VRuIrZn [F-43m], 193Ir Mössbauer spectrum; DFT (r2SCAN); δ(Ir) relative to metallic Ir 0.37 mm/s; iridium quadrupole splitting Δ 0.00 mm/s
HfIrRuTi [F-43m], 193Ir Mössbauer spectrum; DFT (r2SCAN); δ(Ir) relative to metallic Ir 1.45 mm/s; iridium quadrupole splitting Δ 0.00 mm/s
IrMnSi [P-62m], 193Ir Mössbauer spectrum; DFT (r2SCAN); δ(Ir) relative to metallic Ir -0.06 mm/s
IrMgO₆Ru [P-31c], 193Ir Mössbauer spectrum; DFT (r2SCAN); δ(Ir) relative to metallic Ir -0.12 mm/s
Hf2TiIr2In3 [Amm2], 193Ir Mössbauer spectrum; DFT (r2SCAN); δ(Ir) relative to metallic Ir 1.47 mm/s
IrMnSiTi [F-43m], 193Ir Mössbauer spectrum; DFT (r2SCAN); δ(Ir) relative to metallic Ir 0.57 mm/s; iridium quadrupole splitting Δ 0.00 mm/s
IrNb₂Zr [F-43m], 193Ir Mössbauer spectrum; DFT (r2SCAN); δ(Ir) relative to metallic Ir 1.40 mm/s; iridium quadrupole splitting Δ 0.00 mm/s
Co₄Ir₄Ni [I4/mmm], 193Ir Mössbauer spectrum; DFT (r2SCAN); δ(Ir) relative to metallic Ir 0.86 mm/s
Fe₂IrV [P4/mmm], 193Ir Mössbauer spectrum; DFT (r2SCAN); δ(Ir) relative to metallic Ir 1.33 mm/s
I₃IrTe₆ [R-3c], 193Ir Mössbauer spectrum; r2SCAN+rVV10; δ(Ir) relative to metallic Ir -0.97 mm/s
Ir2ZnSi [Cmcm], 193Ir Mössbauer spectrum; DFT (r2SCAN); δ(Ir) relative to metallic Ir -0.81 mm/s
Ir3Se8 [R-3], 193Ir Mössbauer spectrum; DFT (r2SCAN); δ(Ir) relative to metallic Ir -0.88 mm/s
CaIr₂ScZr [I-4m2], 193Ir Mössbauer spectrum; DFT (r2SCAN); δ(Ir) relative to metallic Ir 2.70 mm/s
In₄Ir₂Zn [R-3m], 193Ir Mössbauer spectrum; DFT (r2SCAN); δ(Ir) relative to metallic Ir 0.39 mm/s
Rb3Ir2H9 [P63/mmc], 193Ir Mössbauer spectrum; DFT (r2SCAN); δ(Ir) relative to metallic Ir 0.45 mm/s
IrO₃Sr₂ [Immm], 193Ir Mössbauer spectrum; DFT (r2SCAN); δ(Ir) relative to metallic Ir -0.46 mm/s
CuIrRhSi [F-43m], 193Ir Mössbauer spectrum; DFT (r2SCAN); δ(Ir) relative to metallic Ir -0.80 mm/s; iridium quadrupole splitting Δ 0.00 mm/s
HfIr2Pd [P4/mmm], 193Ir Mössbauer spectrum; DFT (r2SCAN); δ(Ir) relative to metallic Ir 0.50 mm/s
AuCa₄Ir [C2/c], 193Ir Mössbauer spectrum; DFT (r2SCAN); δ(Ir) relative to metallic Ir 1.76 mm/s
Ca₄IrSn₈ [Pmm2], 193Ir Mössbauer spectrum; DFT (r2SCAN); δ(Ir) relative to metallic Ir -0.24 mm/s
IrSe₆V₂ [P-1], 193Ir Mössbauer spectrum; r2SCAN+rVV10; δ(Ir) relative to metallic Ir -0.47 mm/s
CoFe₆Ir [Cmmm], 193Ir Mössbauer spectrum; DFT (r2SCAN); δ(Ir) relative to metallic Ir 1.01 mm/s
IrPtSb₄ [P2₁/c], 193Ir Mössbauer spectrum; DFT (r2SCAN); δ(Ir) relative to metallic Ir -0.32 mm/s
IrNi₂Se₆ [C2/m], 193Ir Mössbauer spectrum; r2SCAN+rVV10; δ(Ir) relative to metallic Ir -0.48 mm/s